DFT results

Formula & Space group & Method & Transverse wave speed c$_{T}$ in a polycrystalline solid [km/s] & Debye temperature Θ$_{D}$ from the average sound velocity [K] \\
\hline
CoMg$_{2}$RhSi & Pmc2$_{1}$, No. 26 & MACE-MPA-0 (machine-learned potential) & 2.774 & 374.5 \\
CrMn$_{6}$Mo$_{3}$V$_{2}$ & I4mm, No. 107 & SevenNet-l3i5 (machine-learned potential) & 3.009 & 436.4 \\